Computed values

Calculations on orthorhombic Mg2RhNiSb2 [Ibam] with PBEsol+DMFT yield a largest lasting magnetic moment of any d shell in the paramagnetic regime of 0.119 μB, an instantaneous d-shell moment (maximum over sites) of 1.083 μB and a quasiparticle mass enhancement factor m*/m_b of 1.223. Calculations on Zr3TiFe2As3 [Amm2] with PBEsol+DMFT yield a largest lasting magnetic moment of any d shell in the paramagnetic regime of 1.500 μB, an instantaneous d-shell moment (maximum over sites) of 2.152 μB and a quasiparticle mass enhancement factor m*/m_b of 3.680. With PBEsol+DMFT, we obtain for monoclinic Ta2PdS6 [C2/m] a largest lasting magnetic moment of any d shell in the paramagnetic regime of 0.020 μB and an instantaneous d-shell moment (maximum over sites) of 0.850 μB. Calculations on a neutral vacant selenium site (next to 3 Mo) in orthorhombic Mo3ReS4Se4 [Pmm2] (calculated in a cell of 24 atoms) with PBEsol+DMFT yield a largest lasting magnetic moment of any d shell in the paramagnetic regime of 0.172 μB and an instantaneous d-shell moment (maximum over sites) of 1.782 μB. With PBEsol+DMFT, we obtain for tetragonal TaCo4Al3 [I4/mmm] a largest lasting magnetic moment of any d shell in the paramagnetic regime of 0.335 μB and an instantaneous d-shell moment (maximum over sites) of 1.390 μB. Calculations on an aluminum-for-nickel substitution (site 3 of 5) in orthorhombic SrLaNi10 [Pmmm] (1 out of 20) with PBEsol+DMFT yield a largest lasting magnetic moment of any d shell in the paramagnetic regime of 0.244 μB and an instantaneous d-shell moment (maximum over sites) of 1.015 μB. Calculations on an iridium-for-cobalt substitution in Heusler VCo2Ga (dopant: Ir, 25%) with PBEsol+DMFT yield a largest lasting magnetic moment of any d shell in the paramagnetic regime of 0.965 μB and an instantaneous d-shell moment (maximum over sites) of 1.836 μB. With PBEsol+DMFT, we obtain for monoclinic Mg4Mn3CdS4Te4 [Cm] a largest lasting magnetic moment of any d shell in the paramagnetic regime of 4.832 μB and an instantaneous d-shell moment (maximum over sites) of 4.850 μB.